First-principles data

monoclinic Ir3PdSi4 (space group Pm, No. 6) | r2SCAN | C46 -4.9 GPa
tetragonal Co2NiPd (space group P4/nmm, No. 129) | r2SCAN | C11 378 GPa | C12 84.0 GPa | C13 161 GPa | C33 258 GPa | C44 119 GPa | C66 45.7 GPa
triclinic LaB2O4Cl (space group P-1, No. 2) | r2SCAN | C44 19.2 GPa | C55 17.4 GPa | C66 53.3 GPa | C14 3.1 GPa | C15 0.4 GPa | C16 2.9 GPa
trigonal Ni3P2Se8 (space group P-3m1, No. 164) | r2SCAN+rVV10 | C11 37.9 GPa | C12 13.4 GPa | C13 18.6 GPa | C33 21.3 GPa | C44 16.6 GPa | C14 2.6 GPa
monoclinic SrCuCoF6 (space group C2, No. 5) | r2SCAN+U | C46 -10.0 GPa
orthorhombic BaY2Se4 (space group Cmcm, No. 63) | r2SCAN+rVV10 | C44 26.0 GPa | C55 28.9 GPa | C66 43.2 GPa
Bi4Te5S (space group Cm) | r2SCAN+rVV10 | C11 31.6 GPa | C12 15.6 GPa | C13 19.7 GPa | C22 72.3 GPa | C23 22.4 GPa | C33 65.0 GPa
orthorhombic CaLa2PtAl3Ge2 (space group Amm2, No. 38) | r2SCAN | C11 167 GPa | C12 60.6 GPa | C13 41.7 GPa | C22 93.5 GPa | C23 65.1 GPa | C33 92.2 GPa
Ba5Au5Zn2 (space group C2/m) | r2SCAN | C44 14.6 GPa | C55 11.1 GPa | C66 12.9 GPa | C15 -1.7 GPa | C25 2.2 GPa | C35 0.6 GPa
orthorhombic Li3GaF6 (space group Pna21, No. 33) | r2SCAN | C11 91.0 GPa | C12 41.5 GPa | C13 33.7 GPa | C22 116 GPa | C23 45.8 GPa | C33 135 GPa
tetragonal CoNiPt2 (space group P4/mmm, No. 123) | r2SCAN | C11 422 GPa | C12 107 GPa | C13 171 GPa | C33 311 GPa | C44 124 GPa | C66 66.4 GPa
triclinic Sr2RhRuO8 (space group P1, No. 1) | r2SCAN | C24 -0.3 GPa | C25 -0.5 GPa | C26 7.9 GPa | C34 -0.3 GPa | C35 -8.5 GPa | C36 -6.9 GPa